Simulation summary

GAM predicts that orthorhombic PtSi has a density of states within about 0.4 eV of the Fermi level of 0.241 states/eV per atom.

HSE12s predicts that an Y-on-La substitution (9-fold site) in La$_{2}$Pt$_{2}$Ge$_{3}$ [P2$_{1}$/m] (1/8 substitution) has a density of states within about 0.4 eV of the Fermi level of 0.305 states/eV per atom.

r2SCAN meta-GGA gives a Ge-on-In substitution in ScPt$_{6}$In [P4/mmm] (1/4 substitution) a density of states within about 0.4 eV of the Fermi level of 0.557 states/eV per atom.

AM05 predicts that CaPt$_{3}$P [I4mm] has a density of states within about 0.4 eV of the Fermi level of 0.489 states/eV per atom.